Calculated properties

| compound | space group | system | functional | remark | surface energy [J m-2] |
|---|---|---|---|---|---|
| sodium gallium oxide (Na₃GaO₃) | P2₁/c | (101̄) facet | r²SCAN | - | 0.7 |
| silver zinc tantalum oxide (AgZn₇Ta₁₆O₄₈) | Cm | (010) facet | r²SCAN | - | 1.1 |
| AuCu3-type GdSn₃(111) slab | - | - | r²SCAN | - | 0.5 |
| MgS | P4mm | (001) surface | r²SCAN | may be polar | 0.6 |
| Ag7AuP8N16 | P-4 | (100) surface | r²SCAN | - | 1.4 |
| sodium indium telluride (NaInTe₂) | R3̄m | (101̄1) facet | r2SCAN+rVV10 | - | 0.4 |
| AgCuSnTe3 | P21/m | (101) surface | r2SCAN+rVV10 | perhaps lowered by a distortion | 0.4 |
| lutetium silver sulfide (LuAgS₂) | R3̄m | (0001) facet | r²SCAN | - | 0.4 |
| Rb₂BaSiO₄(001) slab | C2/m | - | LDA | - | 0.6 |
| BaNb2O6 | P-31m | (10-11) surface | r²SCAN | - | 0.6 |
| copper aluminum oxide (CuAl₃O₆) | R3̄ | (0001) facet | r2SCAN+U | - | 1.4 |
| Lu2OsAl3 | P63/mmc | (21-30) surface | r²SCAN | - | 1.6 |